DFT results

A gain peak (mostly the scissor of NH2 bonded to two Si) in the infrared difference spectrum (after less before, reacting groups only, field normal to the surface, 20 cm-1 line width) of the step N-MoF5* + N2H4 → N-MoF4(NHNH2)* + HF (earlier: MoF6 binds at N-H and loses F as HF; one surface proton had also moved) on β-Si3N4(0001) with 6.0 NH2 and 6.0 NH per nm² (1.5 nm² cell) was studied in r2SCAN+rVV10 (remark: such values missed their lab check in r2SCAN+rVV10; the product may have lower forms), where its harmonic wavenumber equals 1575 cm-1. Within r2SCAN+rVV10, the band of the wag of SiH2 bonded to Cl and O (mixed with the scissor of SiH2 bonded to Cl and O; bend of OH bonded to two Al; one mode per cell) at the reacting site after the step O-H* + SiH2Cl2 → O-SiH2Cl* + HCl on hydroxylated α-Al2O3(0001) with a bridging OH density of 15.3 nm⁻² (cell covering 1.4 square nanometres) (remark: such values missed their lab check in r2SCAN+rVV10; the product may have lower forms) is found to have a harmonic wavenumber of 918 cm-1 and a harmonic wavenumber with D in place of H of 693 cm-1. An interstitial B atom (B_i) in alpha-quartz SiO2 in P3_221, #154 (charge -1, C1 symmetry, local vibrational mode: the 2nd highest of 2, an asymmetric Si-B-Si stretch, in a phonon gap) was studied in PBEsol at r2SCAN's lattice (remark: its lab check passed, but had no case like this), where its harmonic wavenumber equals 910 cm-1. The band of the N-H stretch of hydrogen-bonded NH bonded to three Al (one mode per cell) at the reacting site after the step N-H* + HfCl4 → N-HfCl3* + HCl on AlN(10-10) with 1 ML NH2 atop surface Al and 1 ML H atop surface N (one per site) (cell covering 0.9 square nanometres) was studied in HSE06-D3(BJ) (remark: the product may have lower forms), where its harmonic wavenumber equals 3201 cm-1. The band of the bend of GeH bonded to three Si (2 modes per cell) at the reacting site before the step Cl* + H* → HCl(g) (at the two atoms of one dimer (Si-Cl and Ge-H)) on slab of Si(001) with an otherwise unterminated 2×1 surface (cell covering 2.4 square nanometres) was studied in r2SCAN+rVV10, where its harmonic wavenumber (intensity-weighted mean) equals 557 cm-1 and its harmonic wavenumber with D in place of H equals 396 cm-1. A defect pair of a N substitutional on O and a vacant O site (N_O–Va_O) in beta-Ga2O3 (charge -1, at a 4-fold site of O and a 3-fold site of O, C1 symmetry, local vibrational mode: the only one, mainly a stretch of Ga-N) was studied in RPBE at r2SCAN's lattice (remark: its lab check passed, but had no case like this; may lie within the host's longitudinal optical band), where its harmonic wavenumber equals 835 cm-1. Within rev-vdW-DF2, the band of the antisymmetric C-H stretch of CH3 bonded to N (the lower in wavenumber of 2 such; 9 modes per cell) at the reacting site after the step O-H* + Hf(NMe2)4 → O-Hf(NMe2)3* + HNMe2 on Ge(100)-(2×1), with one OH and one H on each dimer, and every OH on the same side of the row (1.3 nm² cell) (remark: the product may have lower forms) is found to have a harmonic wavenumber (intensity-weighted mean) of 2909 cm-1. Within HSE06, a defect pair of an O substitutional on S and an interstitial H atom (O_S–H_i) in 2H-MoS2 in P6_3/mmc, #194 (2H polytype, at the measured lattice, charge +1, C3v symmetry, local vibrational mode: the highest of 3, mainly a stretch of O-H) is found to have a harmonic wavenumber of 3686 cm-1. gaseous CrF2 (name: chromium difluoride) was studied in ωB97X-D3(BJ), where its harmonic wavenumber (mode 1 of 3 in ascending order) equals 120 cm-1, its harmonic wavenumber (mode 2 of 3 in ascending order) equals 619 cm-1 and its harmonic wavenumber (mode 3 of 3 in ascending order) equals 717 cm-1. gaseous GaH2F⁻ (doublet, anion of: fluorodihydridogallium) was studied in ωB97X-D3(BJ), where its harmonic wavenumber (mode 1 of 6 in ascending order) equals 514 cm-1, its harmonic wavenumber (mode 2 of 6 in ascending order) equals 532 cm-1, its harmonic wavenumber (mode 3 of 6 in ascending order) equals 618 cm-1, its harmonic wavenumber (mode 4 of 6 in ascending order) equals 706 cm-1, its harmonic wavenumber (mode 5 of 6 in ascending order) equals 1702 cm-1 and its harmonic wavenumber (mode 6 of 6 in ascending order) equals 1704 cm-1. A defect pair of a Cl substitutional on C and an interstitial H atom (Cl_C–H_i) in 4H-SiC in P6_3mc, #186 (4H polytype, charge 0, Cs symmetry, local vibrational mode: the highest of 3, mainly a stretch of Si-H) was studied in HSE06 at r2SCAN's lattice, where its harmonic wavenumber equals 2254 cm-1. A defect pair of a N substitutional on Se and a Nb substitutional on W (N_Se–Nb_W) in 2H-WSe2 (2H polytype, at the measured lattice, charge 0, Cs symmetry, local vibrational mode: the 3rd highest of 3) was studied in r2SCAN, where its harmonic wavenumber equals 560 cm-1 and its harmonic wavenumber (¹⁵N in place of ¹⁴N at the defect's N) equals 542 cm-1. The band of the O-H stretch of hydrogen-bonded OH bonded to two Hf (one mode per cell) at the reacting site after the step O-H* + SiMe3(NMe2) → O-SiMe3* + HNMe2 on hydroxylated monoclinic HfO2(-111), with 2.3 terminal OH and 2.3 bridging OH per nm² (1.3 nm² cell) was studied in rev-vdW-DF2 (remark: such values missed their lab check in r2SCAN+rVV10; the product may have lower forms), where its harmonic wavenumber equals 3081 cm-1. A defect pair of a Si substitutional on Zr and an O self-interstitial (Si_Zr–O_i) in m-ZrO2 (charge 0, at a 3-fold site of O, C1 symmetry, local vibrational mode: the 2nd highest of 2, mainly a stretch of O-Si) was studied in RPBE at r2SCAN's lattice (remark: its lab check passed, but had no case like this; the structure may be metastable in r2SCAN), where its harmonic wavenumber equals 871 cm-1. The band of the Ge-Cl stretch of Cl bonded to Ge (4 modes per cell) on Cl-saturated Si0.5Ge0.5(100)-(2×1) with one Cl per dimerized surface atom (cell covering 1.2 square nanometres) was studied in rev-vdW-DF2 (remark: one random arrangement of the alloy), where its harmonic wavenumber (intensity-weighted mean) equals 384 cm-1. Within RPBE at r2SCAN's lattice, a defect pair of a B substitutional on Ga and a Mg substitutional on Ga (B_Ga–Mg_Ga) in GaN (charge -1, C1 symmetry, local vibrational mode: the 3rd highest of 8) (remark: may lie within the host's longitudinal optical band) is found to have a harmonic wavenumber of 743 cm-1. Within PBEsol, the band of the symmetric C-H stretch of CH2 bonded to C and S (one mode per cell) at the reacting site after the step EtSH → SEt* + H* (EtSH dissociates at a bond to H) on bare Cu(111) (0.9 nm² cell) (remark: such values missed their lab check in r2SCAN+rVV10; the product may have lower forms) is found to have a harmonic wavenumber of 2884 cm-1. Within r2SCAN+rVV10, the band of the Ti-F stretch of F bonded to Ti (mixed with the motion of the slab's own bonds; one mode per cell) on fluorinated rutile TiO2(110), with 5.2 terminal F and 5.2 bridging F per nm² (1.1 nm² cell) (remark: such values missed their lab check in r2SCAN+rVV10; one of several forms of this termination) is found to have a harmonic wavenumber of 771 cm-1. Within ωB97X-D3(BJ), gaseous PtOBr2⁻ (doublet, anion of: dibromooxoplatinum) is found to have a harmonic wavenumber (mode 1 of 6 in ascending order) of 71 cm-1, a harmonic wavenumber (mode 2 of 6 in ascending order) of 85 cm-1, a harmonic wavenumber (mode 3 of 6 in ascending order) of 132 cm-1, a harmonic wavenumber (mode 4 of 6 in ascending order) of 214 cm-1, a harmonic wavenumber (mode 5 of 6 in ascending order) of 249 cm-1 and a harmonic wavenumber (mode 6 of 6 in ascending order) of 769 cm-1. Within ωB97X-D3(BJ), gaseous Ge(O)H2⁻ (doublet, anion of: dihydridooxogermanium) is found to have a harmonic wavenumber (mode 1 of 6 in ascending order) of 622 cm-1, a harmonic wavenumber (mode 2 of 6 in ascending order) of 624 cm-1, a harmonic wavenumber (mode 3 of 6 in ascending order) of 839 cm-1, a harmonic wavenumber (mode 4 of 6 in ascending order) of 867 cm-1, a harmonic wavenumber (mode 5 of 6 in ascending order) of 1812 cm-1 and a harmonic wavenumber (mode 6 of 6 in ascending order) of 1818 cm-1. The band of the bend of OH bonded to three La (mixed with the skeletal bend at OH bonded to three La; antisymmetric La-O stretch of OH bonded to three La; the 6th highest in wavenumber of 6 such; 10 modes per cell) on hydroxylated h-La2O3(0001) (10.0 OH nm⁻²) (cell covering 1.2 square nanometres) was studied in PBEsol (remark: such values missed their lab check in r2SCAN+rVV10; one of several forms of this termination; less sure, as it couples to atoms that were held), where its harmonic wavenumber (intensity-weighted mean) equals 406 cm-1. A defect pair of a C substitutional on O and a Mg substitutional on Hf (C_O–Mg_Hf) in ZrHfO4 in Pc, #7 (polar orthorhombic phase, Hf and Zr in alternate (001) planes, charge +2, at a 3-fold site of O, C1 symmetry, local vibrational mode: the 2nd highest of 3, mainly a stretch of O-C) was studied in RPBE at r2SCAN's lattice (remark: its lab check passed, but had no case like this), where its harmonic wavenumber equals 1161 cm-1. Within rev-vdW-DF2, the band of the Ru-C stretch of CH bonded to two C and Ru (mixed with the skeletal bend at CH bonded to two C and Ru; the higher in wavenumber of 2 such; one mode per cell) at the reacting site after the step aniline → NHPh* + H* (aniline dissociates at a bond to H) on clean Ru(0001) (cell covering 1.0 square nanometres) (remark: such values missed their lab check in r2SCAN+rVV10; the product may have lower forms) is found to have a harmonic wavenumber of 507 cm-1.